{"formula": "the gas-phase dissociative ionization e⁻ + MoO(OEt) → Mo(OEt) + O⁺ + 2 e⁻", "xc": "ωB97M-V//ωB97X-D3(BJ)", "remark": "not checked against measurements", "thermodynamic threshold energy at 0 K [eV]": 20.41}
{"formula": "dissociation of an isolated CH3CF2CH3 molecule into CH3CFCH3 and F⁻ upon capture of a free electron", "case": "parent molecule: 2,2-difluoropropane", "xc": "CCSD(T)//ωB97X-D3(BJ)", "remark": "not checked against measurements", "thermodynamic threshold energy at 0 K [eV]": 1.88}
{"formula": "Br⁻ + CBr2I⁺ ion-pair channel of gas-phase CBr3I under electron impact", "xc": "r2SCAN-D4//ωB97X-D3(BJ)", "remark": "not checked against measurements", "thermodynamic threshold energy at 0 K [eV]": 6.39}
{"formula": "the gas-phase dissociative ionization e⁻ + SiH2(OH2) → SiH(OH2) + H⁺ + 2 e⁻", "xc": "CCSD(T)//ωB97X-D3(BJ)", "remark": "not checked against measurements", "thermodynamic threshold energy at 0 K [eV]": 16.89}